Simulation summary

crystal & system & theory & remark & mean reaction energy between zero coverage and this coverage [eV] \\
\hline
m-HfO2(-111), clean before modification, with 1.5 O nm⁻² converted to 2 Br each & reaction O(surface) + 2 HBr(g) → 2 Br(surface) + H2O(g), 1.31 nm² cell & RPA@PBEsol//r2SCAN+rVV10 & not checked against measurements & -2.19 \\